First-principles data

At the DD-RSH-CAM level, molybdenum in an interstitial position in tungstenite (tungsten disulphide) (No. 194) shows a nearest-neighbour Mo–S distance, charge state +3 of 2.45 Å, a nearest-neighbour Mo–S distance, charge state +2 of 2.47 Å, a nearest-neighbour Mo–S distance, charge state 0 of 2.27 Å and a nearest-neighbour Mo–S distance, charge state -1 of 2.22 Å.